Simulation summary

wurtzite ZnO with Mg on 25% of the cation sites, with the dopants filling adjacent basal planes in turn (stress-free, Zn36Mg12O48 cell, lowest unconstrained path found for polarization reversal in 48 formula units) was studied in r2SCAN+rVV10 (remark: not checked against measurements), where its ferroelectric switching barrier equals 61.5 meV per formula unit. Within HSE06 on r2SCAN+rVV10 geometries, wz-Al$_{0.75}$Sc$_{0.25}$N with a cation-site La concentration of 16.7% ((0001) film at +3% biaxial strain, one quasi-random Al28Sc12La8N48 cell, lowest unconstrained path found for polarization reversal in 48 formula units) (remark: not checked against measurements) is found to have a ferroelectric switching barrier of 19.2 meV per formula unit. wurtzite AlN with Cr on 25% of the cation sites (stress-free, one quasi-random Al36Cr12N48 cell, lowest unconstrained path found for polarization reversal in 48 formula units) was studied in r2SCAN+rVV10 (remark: not checked against measurements; a structure has almost no gap, so the k-mesh may be too coarse; an electronic state is unsure), where its ferroelectric switching barrier equals 83.8 meV per formula unit. Within r2SCAN, polar orthorhombic Hf$_{0.5}$Zr$_{0.5}$O$_{2}$ whose cation sites are 6.25% Y and 6.25% Sc, with 3.12% of the O sites vacant to compensate (stress-free, one quasi-random Hf14Zr14Y2Sc2O62 cell, uniform polarization reversal with oxygen crossing the cation planes, through Pbcm) (remark: not checked against measurements; the polar phase is strongly distorted) is found to have a ferroelectric switching barrier of 177.5 meV per formula unit, a ΔE between final and initial polarization states, E$_{final}$ − E$_{initial}$, with dopants kept on their original sites of 19.8 meV per formula unit and a P$_{s}$ along c (ΔP/2) of 76.2 μC cm⁻².